Calculated properties

- Al4Ni2MoTi (space group Pmm2): DFT-PBEsol volume per atom 13.7 Å³ per atom